{"formula": "gaseous SiBrCl3", "case": "10 Pa in N2 diluent (100 Pa)", "xc": "unimolecular rate theory on r2SCAN-D4//PBE0-D3(BJ)", "remark": "the same calculation in ωB97M-V missed its lab check on main-group rates", "log10 of an upper bound on the total one-step unimolecular decomposition rate in s⁻¹ (100 °C)": -34.7, "log10 of an upper bound on the total one-step unimolecular decomposition rate in s⁻¹ (200 °C)": -24.1, "log10 of an upper bound on the total one-step unimolecular decomposition rate in s⁻¹ (300 °C)": -17.4, "log10 of an upper bound on the total one-step unimolecular decomposition rate in s⁻¹ (400 °C)": -12.8}
{"formula": "gaseous Al(CH3)ClI", "case": "10 Pa in N2 diluent (100 Pa)", "xc": "unimolecular rate theory on r2SCAN-D4//PBE0-D3(BJ)", "remark": "the same calculation in ωB97M-V missed its lab check on main-group rates", "log10 of an upper bound on the total one-step unimolecular decomposition rate in s⁻¹ (100 °C)": -26.4, "log10 of an upper bound on the total one-step unimolecular decomposition rate in s⁻¹ (200 °C)": -17.3, "log10 of an upper bound on the total one-step unimolecular decomposition rate in s⁻¹ (300 °C)": -11.5, "log10 of an upper bound on the total one-step unimolecular decomposition rate in s⁻¹ (400 °C)": -7.5, "temperature at which an upper bound on the total one-step unimolecular decomposition rate reaches 0.01 s⁻¹ [°C]": 640}
{"formula": "gaseous cyclo[C(CH2CH3)(SiH3)CHCHCHCH]", "case": "10 Pa in N2 diluent (100 Pa)", "xc": "unimolecular rate theory on PBE0-D3(BJ)", "remark": "the same calculation in ωB97M-V missed its lab check on main-group rates; faster routes may be missing", "log10 of an upper bound on the total one-step unimolecular decomposition rate in s⁻¹ (100 °C)": -17.8, "log10 of an upper bound on the total one-step unimolecular decomposition rate in s⁻¹ (200 °C)": -9.9, "log10 of an upper bound on the total one-step unimolecular decomposition rate in s⁻¹ (300 °C)": -4.7, "log10 of an upper bound on the total one-step unimolecular decomposition rate in s⁻¹ (400 °C)": -1.0, "temperature at which an upper bound on the total one-step unimolecular decomposition rate reaches 0.01 s⁻¹ [°C]": 370}
{"formula": "gaseous SiF2I2", "case": "10 Pa in N2 diluent (100 Pa)", "xc": "unimolecular rate theory on CCSD(T)//PBE0-D3(BJ)", "remark": "the same calculation in ωB97M-V missed its lab check on main-group rates", "log10 of an upper bound on the total one-step unimolecular decomposition rate in s⁻¹ (100 °C)": -26.9, "log10 of an upper bound on the total one-step unimolecular decomposition rate in s⁻¹ (200 °C)": -18.2, "log10 of an upper bound on the total one-step unimolecular decomposition rate in s⁻¹ (300 °C)": -12.7, "log10 of an upper bound on the total one-step unimolecular decomposition rate in s⁻¹ (400 °C)": -8.9, "temperature at which an upper bound on the total one-step unimolecular decomposition rate reaches 0.01 s⁻¹ [°C]": 735}
{"formula": "gaseous cyclo[C(CCH)CHCHCHCHCH]", "case": "10 Pa in N2 diluent (100 Pa)", "xc": "unimolecular rate theory on PBE0-D3(BJ)", "remark": "the same calculation in ωB97M-V missed its lab check on main-group rates; faster routes may be missing", "log10 of an upper bound on the total one-step unimolecular decomposition rate in s⁻¹ (100 °C)": -46.8, "log10 of an upper bound on the total one-step unimolecular decomposition rate in s⁻¹ (200 °C)": -33.2, "log10 of an upper bound on the total one-step unimolecular decomposition rate in s⁻¹ (300 °C)": -24.3, "log10 of an upper bound on the total one-step unimolecular decomposition rate in s⁻¹ (400 °C)": -18.1}
{"formula": "gaseous SiCl2I2", "case": "10 Pa in N2 diluent (100 Pa)", "xc": "unimolecular rate theory on ωB97M-V//PBE0-D3(BJ)", "remark": "this method missed its lab check on main-group rates", "log10 of an upper bound on the total one-step unimolecular decomposition rate in s⁻¹ (100 °C)": -23.1, "log10 of an upper bound on the total one-step unimolecular decomposition rate in s⁻¹ (200 °C)": -15.2, "log10 of an upper bound on the total one-step unimolecular decomposition rate in s⁻¹ (300 °C)": -10.3, "log10 of an upper bound on the total one-step unimolecular decomposition rate in s⁻¹ (400 °C)": -6.9, "temperature at which an upper bound on the total one-step unimolecular decomposition rate reaches 0.01 s⁻¹ [°C]": 640}
{"formula": "gaseous CH3CH(CH3)NCHCH3", "case": "10 Pa in N2 diluent (100 Pa)", "xc": "unimolecular rate theory on PBE0-D3(BJ)", "remark": "the same calculation in ωB97M-V missed its lab check on main-group rates; faster routes may be missing", "log10 of an upper bound on the total one-step unimolecular decomposition rate in s⁻¹ (100 °C)": -21.4, "log10 of an upper bound on the total one-step unimolecular decomposition rate in s⁻¹ (200 °C)": -12.6, "log10 of an upper bound on the total one-step unimolecular decomposition rate in s⁻¹ (300 °C)": -6.8, "log10 of an upper bound on the total one-step unimolecular decomposition rate in s⁻¹ (400 °C)": -2.8, "temperature at which an upper bound on the total one-step unimolecular decomposition rate reaches 0.01 s⁻¹ [°C]": 425}
{"formula": "gaseous MoOI3", "case": "10 Pa in 100 Pa of N2", "xc": "unimolecular rate theory on r2SCAN-D4//PBE0-D3(BJ)", "remark": "the same calculation in ωB97M-V missed its lab check on main-group rates", "log10 of an upper bound on the total one-step unimolecular decomposition rate in s⁻¹ (100 °C)": -15.8, "log10 of an upper bound on the total one-step unimolecular decomposition rate in s⁻¹ (200 °C)": -9.6, "log10 of an upper bound on the total one-step unimolecular decomposition rate in s⁻¹ (300 °C)": -5.7, "log10 of an upper bound on the total one-step unimolecular decomposition rate in s⁻¹ (400 °C)": -3.1, "temperature at which an upper bound on the total one-step unimolecular decomposition rate reaches 0.01 s⁻¹ [°C]": 455}
{"formula": "gaseous NbCl3", "case": "10 Pa in N2 diluent (100 Pa)", "xc": "unimolecular rate theory on ωB97M-V//PBE0-D3(BJ)", "remark": "this method missed its lab check on main-group rates", "log10 of an upper bound on the total one-step unimolecular decomposition rate in s⁻¹ (100 °C)": -44.1, "log10 of an upper bound on the total one-step unimolecular decomposition rate in s⁻¹ (200 °C)": -32.1, "log10 of an upper bound on the total one-step unimolecular decomposition rate in s⁻¹ (300 °C)": -24.3, "log10 of an upper bound on the total one-step unimolecular decomposition rate in s⁻¹ (400 °C)": -18.9}
{"formula": "gaseous Si(CH3)3(OC(CH3)(CHC(CH3)(O)))", "case": "10 Pa in N2 diluent (100 Pa)", "xc": "unimolecular rate theory on r2SCAN-D4//PBE0-D3(BJ)", "remark": "the same calculation in ωB97M-V missed its lab check on main-group rates; faster routes may be missing", "log10 of an upper bound on the total one-step unimolecular decomposition rate in s⁻¹ (100 °C)": -26.3, "log10 of an upper bound on the total one-step unimolecular decomposition rate in s⁻¹ (200 °C)": -16.7, "log10 of an upper bound on the total one-step unimolecular decomposition rate in s⁻¹ (300 °C)": -10.4, "log10 of an upper bound on the total one-step unimolecular decomposition rate in s⁻¹ (400 °C)": -6.0, "temperature at which an upper bound on the total one-step unimolecular decomposition rate reaches 0.01 s⁻¹ [°C]": 525}
{"formula": "gaseous Al(iPr-amd)(CH3)2", "case": "10 Pa in 100 Pa of N2, iPr-amd: N,N'-diisopropylacetamidinate", "xc": "unimolecular rate theory on PBE0-D3(BJ)", "remark": "the same calculation in ωB97M-V missed its lab check on main-group rates", "log10 of an upper bound on the total one-step unimolecular decomposition rate in s⁻¹ (100 °C)": -21.2, "log10 of an upper bound on the total one-step unimolecular decomposition rate in s⁻¹ (200 °C)": -13.7, "log10 of an upper bound on the total one-step unimolecular decomposition rate in s⁻¹ (300 °C)": -8.2, "log10 of an upper bound on the total one-step unimolecular decomposition rate in s⁻¹ (400 °C)": -4.1, "temperature at which an upper bound on the total one-step unimolecular decomposition rate reaches 0.01 s⁻¹ [°C]": 465}
{"formula": "gaseous IrF5", "case": "10 Pa in 100 Pa of N2", "xc": "unimolecular rate theory on r2SCAN-D4//PBE0-D3(BJ)", "remark": "the same calculation in ωB97M-V missed its lab check on main-group rates", "log10 of an upper bound on the total one-step unimolecular decomposition rate in s⁻¹ (100 °C)": -11.8, "log10 of an upper bound on the total one-step unimolecular decomposition rate in s⁻¹ (200 °C)": -6.1, "log10 of an upper bound on the total one-step unimolecular decomposition rate in s⁻¹ (300 °C)": -2.6, "log10 of an upper bound on the total one-step unimolecular decomposition rate in s⁻¹ (400 °C)": -0.4, "temperature at which an upper bound on the total one-step unimolecular decomposition rate reaches 0.01 s⁻¹ [°C]": 325}
{"formula": "gaseous MoOCl4", "case": "10 Pa in N2 diluent (100 Pa)", "xc": "unimolecular rate theory on ωB97M(2)//PBE0-D3(BJ)", "remark": "the same calculation in ωB97M-V missed its lab check on main-group rates", "log10 of an upper bound on the total one-step unimolecular decomposition rate in s⁻¹ (100 °C)": -11.0, "log10 of an upper bound on the total one-step unimolecular decomposition rate in s⁻¹ (200 °C)": -5.7, "log10 of an upper bound on the total one-step unimolecular decomposition rate in s⁻¹ (300 °C)": -2.4, "log10 of an upper bound on the total one-step unimolecular decomposition rate in s⁻¹ (400 °C)": -0.2, "temperature at which an upper bound on the total one-step unimolecular decomposition rate reaches 0.01 s⁻¹ [°C]": 315}
{"formula": "gaseous SiBr3Cl", "case": "10 Pa in 100 Pa of N2", "xc": "unimolecular rate theory on ωB97M(2)//PBE0-D3(BJ)", "remark": "the same calculation in ωB97M-V missed its lab check on main-group rates", "log10 of an upper bound on the total one-step unimolecular decomposition rate in s⁻¹ (100 °C)": -35.2, "log10 of an upper bound on the total one-step unimolecular decomposition rate in s⁻¹ (200 °C)": -24.5, "log10 of an upper bound on the total one-step unimolecular decomposition rate in s⁻¹ (300 °C)": -17.8, "log10 of an upper bound on the total one-step unimolecular decomposition rate in s⁻¹ (400 °C)": -13.1}
{"formula": "gaseous CF2CCHCCF", "case": "10 Pa in 100 Pa of N2", "xc": "unimolecular rate theory on CCSD(T)//PBE0-D3(BJ)", "remark": "the same calculation in ωB97M-V missed its lab check on main-group rates; faster routes may be missing", "log10 of an upper bound on the total one-step unimolecular decomposition rate in s⁻¹ (100 °C)": -32.2, "log10 of an upper bound on the total one-step unimolecular decomposition rate in s⁻¹ (200 °C)": -21.8, "log10 of an upper bound on the total one-step unimolecular decomposition rate in s⁻¹ (300 °C)": -15.0, "log10 of an upper bound on the total one-step unimolecular decomposition rate in s⁻¹ (400 °C)": -10.2, "temperature at which an upper bound on the total one-step unimolecular decomposition rate reaches 0.01 s⁻¹ [°C]": 685}
{"formula": "gaseous AlCpCl2", "case": "10 Pa in N2 diluent (100 Pa)", "xc": "unimolecular rate theory on PBE0-D3(BJ)", "remark": "the same calculation in ωB97M-V missed its lab check on main-group rates", "log10 of an upper bound on the total one-step unimolecular decomposition rate in s⁻¹ (100 °C)": -27.0, "log10 of an upper bound on the total one-step unimolecular decomposition rate in s⁻¹ (200 °C)": -17.3, "log10 of an upper bound on the total one-step unimolecular decomposition rate in s⁻¹ (300 °C)": -10.9, "log10 of an upper bound on the total one-step unimolecular decomposition rate in s⁻¹ (400 °C)": -6.5, "temperature at which an upper bound on the total one-step unimolecular decomposition rate reaches 0.01 s⁻¹ [°C]": 545}
{"formula": "gaseous TaCl3", "case": "10 Pa in N2 diluent (100 Pa)", "xc": "unimolecular rate theory on r2SCAN-D4//PBE0-D3(BJ)", "remark": "the same calculation in ωB97M-V missed its lab check on main-group rates; the fastest channel needs a change of spin, so may be far slower; a ground state's spin is unsure", "log10 of an upper bound on the total one-step unimolecular decomposition rate in s⁻¹ (100 °C)": -50.7, "log10 of an upper bound on the total one-step unimolecular decomposition rate in s⁻¹ (200 °C)": -37.2, "log10 of an upper bound on the total one-step unimolecular decomposition rate in s⁻¹ (300 °C)": -28.5, "log10 of an upper bound on the total one-step unimolecular decomposition rate in s⁻¹ (400 °C)": -22.5}
{"formula": "gaseous Al(EtCp)Cl2", "case": "10 Pa in 100 Pa of N2", "xc": "unimolecular rate theory on ωB97M(2)//PBE0-D3(BJ)", "remark": "the same calculation in ωB97M-V missed its lab check on main-group rates", "log10 of an upper bound on the total one-step unimolecular decomposition rate in s⁻¹ (100 °C)": -14.7, "log10 of an upper bound on the total one-step unimolecular decomposition rate in s⁻¹ (200 °C)": -8.8, "log10 of an upper bound on the total one-step unimolecular decomposition rate in s⁻¹ (300 °C)": -4.9, "log10 of an upper bound on the total one-step unimolecular decomposition rate in s⁻¹ (400 °C)": -2.2, "temperature at which an upper bound on the total one-step unimolecular decomposition rate reaches 0.01 s⁻¹ [°C]": 410}
{"formula": "gaseous MeCpH", "case": "10 Pa in 100 Pa of N2, MeCpH: 1-methylcyclopentadiene", "xc": "unimolecular rate theory on PBE0-D3(BJ)", "remark": "the same calculation in ωB97M-V missed its lab check on main-group rates; faster routes may be missing", "log10 of an upper bound on the total one-step unimolecular decomposition rate in s⁻¹ (100 °C)": -28.1, "log10 of an upper bound on the total one-step unimolecular decomposition rate in s⁻¹ (200 °C)": -18.5, "log10 of an upper bound on the total one-step unimolecular decomposition rate in s⁻¹ (300 °C)": -12.3, "log10 of an upper bound on the total one-step unimolecular decomposition rate in s⁻¹ (400 °C)": -7.9, "temperature at which an upper bound on the total one-step unimolecular decomposition rate reaches 0.01 s⁻¹ [°C]": 605}
{"formula": "gaseous SiF4", "case": "10 Pa in 100 Pa of N2", "xc": "unimolecular rate theory on ωB97M(2)//PBE0-D3(BJ)", "remark": "the same calculation in ωB97M-V missed its lab check on main-group rates", "log10 of an upper bound on the total one-step unimolecular decomposition rate in s⁻¹ (100 °C)": -76.6, "log10 of an upper bound on the total one-step unimolecular decomposition rate in s⁻¹ (200 °C)": -56.8, "log10 of an upper bound on the total one-step unimolecular decomposition rate in s⁻¹ (300 °C)": -44.1, "log10 of an upper bound on the total one-step unimolecular decomposition rate in s⁻¹ (400 °C)": -35.3}
{"formula": "gaseous N2H4", "case": "10 Pa in 100 Pa of N2", "xc": "unimolecular rate theory on PBE0-D3(BJ)", "remark": "the same calculation in ωB97M-V missed its lab check on main-group rates; faster routes may be missing", "log10 of an upper bound on the total one-step unimolecular decomposition rate in s⁻¹ (100 °C)": -23.8, "log10 of an upper bound on the total one-step unimolecular decomposition rate in s⁻¹ (200 °C)": -16.1, "log10 of an upper bound on the total one-step unimolecular decomposition rate in s⁻¹ (300 °C)": -11.1, "log10 of an upper bound on the total one-step unimolecular decomposition rate in s⁻¹ (400 °C)": -7.6, "temperature at which an upper bound on the total one-step unimolecular decomposition rate reaches 0.01 s⁻¹ [°C]": 675}
{"formula": "gaseous RuO4", "case": "10 Pa in N2 diluent (100 Pa)", "xc": "unimolecular rate theory on ωB97M-V//PBE0-D3(BJ)", "remark": "this method missed its lab check on main-group rates; faster routes may be missing; the fastest channel needs a change of spin, so may be far slower; unsure, as CCSD(T) disagrees", "log10 of an upper bound on the total one-step unimolecular decomposition rate in s⁻¹ (100 °C)": -29.3, "log10 of an upper bound on the total one-step unimolecular decomposition rate in s⁻¹ (200 °C)": -20.2, "log10 of an upper bound on the total one-step unimolecular decomposition rate in s⁻¹ (300 °C)": -14.3, "log10 of an upper bound on the total one-step unimolecular decomposition rate in s⁻¹ (400 °C)": -10.3}
{"formula": "gaseous CH3CH(OH)CH2NCH2", "case": "10 Pa in N2 diluent (100 Pa)", "xc": "unimolecular rate theory on ωB97M-V//PBE0-D3(BJ)", "remark": "this method missed its lab check on main-group rates; faster routes may be missing", "log10 of an upper bound on the total one-step unimolecular decomposition rate in s⁻¹ (100 °C)": -23.0, "log10 of an upper bound on the total one-step unimolecular decomposition rate in s⁻¹ (200 °C)": -14.4, "log10 of an upper bound on the total one-step unimolecular decomposition rate in s⁻¹ (300 °C)": -8.3, "log10 of an upper bound on the total one-step unimolecular decomposition rate in s⁻¹ (400 °C)": -4.1, "temperature at which an upper bound on the total one-step unimolecular decomposition rate reaches 0.01 s⁻¹ [°C]": 465}
{"formula": "gaseous CH3C(CH2)CH3", "case": "10 Pa in N2 diluent (100 Pa)", "xc": "unimolecular rate theory on PBE0-D3(BJ)", "remark": "the same calculation in ωB97M-V missed its lab check on main-group rates; faster routes may be missing", "log10 of an upper bound on the total one-step unimolecular decomposition rate in s⁻¹ (100 °C)": -32.0, "log10 of an upper bound on the total one-step unimolecular decomposition rate in s⁻¹ (200 °C)": -21.5, "log10 of an upper bound on the total one-step unimolecular decomposition rate in s⁻¹ (300 °C)": -14.7, "log10 of an upper bound on the total one-step unimolecular decomposition rate in s⁻¹ (400 °C)": -9.8, "temperature at which an upper bound on the total one-step unimolecular decomposition rate reaches 0.01 s⁻¹ [°C]": 665}
{"formula": "gaseous MoF5", "case": "10 Pa in 100 Pa of N2", "xc": "unimolecular rate theory on r2SCAN-D4//PBE0-D3(BJ)", "remark": "the same calculation in ωB97M-V missed its lab check on main-group rates; faster routes may be missing", "log10 of an upper bound on the total one-step unimolecular decomposition rate in s⁻¹ (100 °C)": -44.1, "log10 of an upper bound on the total one-step unimolecular decomposition rate in s⁻¹ (200 °C)": -29.7, "log10 of an upper bound on the total one-step unimolecular decomposition rate in s⁻¹ (300 °C)": -21.5, "log10 of an upper bound on the total one-step unimolecular decomposition rate in s⁻¹ (400 °C)": -15.8}
{"formula": "gaseous Co(CO)3(NO)", "case": "10 Pa in N2 diluent (100 Pa)", "xc": "unimolecular rate theory on ωB97M(2)//PBE0-D3(BJ)", "remark": "the same calculation in ωB97M-V missed its lab check on main-group rates; far from the other functionals", "log10 of an upper bound on the total one-step unimolecular decomposition rate in s⁻¹ (100 °C)": -18.7, "log10 of an upper bound on the total one-step unimolecular decomposition rate in s⁻¹ (200 °C)": -10.8, "log10 of an upper bound on the total one-step unimolecular decomposition rate in s⁻¹ (300 °C)": -5.6, "log10 of an upper bound on the total one-step unimolecular decomposition rate in s⁻¹ (400 °C)": -2.1, "temperature at which an upper bound on the total one-step unimolecular decomposition rate reaches 0.01 s⁻¹ [°C]": 405}
{"formula": "gaseous CH3NC(CH3)NCH2", "case": "10 Pa in N2 diluent (100 Pa)", "xc": "unimolecular rate theory on r2SCAN-D4//PBE0-D3(BJ)", "remark": "the same calculation in ωB97M-V missed its lab check on main-group rates; faster routes may be missing", "log10 of an upper bound on the total one-step unimolecular decomposition rate in s⁻¹ (100 °C)": -20.9, "log10 of an upper bound on the total one-step unimolecular decomposition rate in s⁻¹ (200 °C)": -12.4, "log10 of an upper bound on the total one-step unimolecular decomposition rate in s⁻¹ (300 °C)": -6.8, "log10 of an upper bound on the total one-step unimolecular decomposition rate in s⁻¹ (400 °C)": -2.9, "temperature at which an upper bound on the total one-step unimolecular decomposition rate reaches 0.01 s⁻¹ [°C]": 430}
{"formula": "gaseous cyclo[C(CH2CH3)(SiI3)CHCHCHCH]", "case": "10 Pa in N2 diluent (100 Pa)", "xc": "unimolecular rate theory on r2SCAN-D4//PBE0-D3(BJ)", "remark": "the same calculation in ωB97M-V missed its lab check on main-group rates; faster routes may be missing", "log10 of an upper bound on the total one-step unimolecular decomposition rate in s⁻¹ (100 °C)": -11.2, "log10 of an upper bound on the total one-step unimolecular decomposition rate in s⁻¹ (200 °C)": -4.4, "log10 of an upper bound on the total one-step unimolecular decomposition rate in s⁻¹ (300 °C)": 0.0, "log10 of an upper bound on the total one-step unimolecular decomposition rate in s⁻¹ (400 °C)": 3.0, "temperature at which an upper bound on the total one-step unimolecular decomposition rate reaches 0.01 s⁻¹ [°C]": 250}
{"formula": "gaseous AlF2I", "case": "10 Pa in N2 diluent (100 Pa)", "xc": "unimolecular rate theory on CCSD(T)//PBE0-D3(BJ)", "remark": "the same calculation in ωB97M-V missed its lab check on main-group rates", "log10 of an upper bound on the total one-step unimolecular decomposition rate in s⁻¹ (100 °C)": -33.5, "log10 of an upper bound on the total one-step unimolecular decomposition rate in s⁻¹ (200 °C)": -23.8, "log10 of an upper bound on the total one-step unimolecular decomposition rate in s⁻¹ (300 °C)": -17.6, "log10 of an upper bound on the total one-step unimolecular decomposition rate in s⁻¹ (400 °C)": -13.3}
{"formula": "gaseous TaBr4", "case": "10 Pa in N2 diluent (100 Pa)", "xc": "unimolecular rate theory on PBE0-D3(BJ)", "remark": "the same calculation in ωB97M-V missed its lab check on main-group rates; a ground state's spin is unsure", "log10 of an upper bound on the total one-step unimolecular decomposition rate in s⁻¹ (100 °C)": -34.2, "log10 of an upper bound on the total one-step unimolecular decomposition rate in s⁻¹ (200 °C)": -23.6, "log10 of an upper bound on the total one-step unimolecular decomposition rate in s⁻¹ (300 °C)": -16.9, "log10 of an upper bound on the total one-step unimolecular decomposition rate in s⁻¹ (400 °C)": -12.3}
{"formula": "gaseous CH3C(O)NCH2", "case": "10 Pa in N2 diluent (100 Pa)", "xc": "unimolecular rate theory on r2SCAN-D4//PBE0-D3(BJ)", "remark": "the same calculation in ωB97M-V missed its lab check on main-group rates; faster routes may be missing", "log10 of an upper bound on the total one-step unimolecular decomposition rate in s⁻¹ (100 °C)": -15.6, "log10 of an upper bound on the total one-step unimolecular decomposition rate in s⁻¹ (200 °C)": -8.6, "log10 of an upper bound on the total one-step unimolecular decomposition rate in s⁻¹ (300 °C)": -4.3, "log10 of an upper bound on the total one-step unimolecular decomposition rate in s⁻¹ (400 °C)": -1.5, "temperature at which an upper bound on the total one-step unimolecular decomposition rate reaches 0.01 s⁻¹ [°C]": 380}
{"formula": "gaseous CH3CHCHN(CH3)CH3", "case": "10 Pa in N2 diluent (100 Pa)", "xc": "unimolecular rate theory on ωB97M(2)//PBE0-D3(BJ)", "remark": "the same calculation in ωB97M-V missed its lab check on main-group rates; faster routes may be missing", "log10 of an upper bound on the total one-step unimolecular decomposition rate in s⁻¹ (100 °C)": -20.6, "log10 of an upper bound on the total one-step unimolecular decomposition rate in s⁻¹ (200 °C)": -12.3, "log10 of an upper bound on the total one-step unimolecular decomposition rate in s⁻¹ (300 °C)": -6.8, "log10 of an upper bound on the total one-step unimolecular decomposition rate in s⁻¹ (400 °C)": -3.0, "temperature at which an upper bound on the total one-step unimolecular decomposition rate reaches 0.01 s⁻¹ [°C]": 435}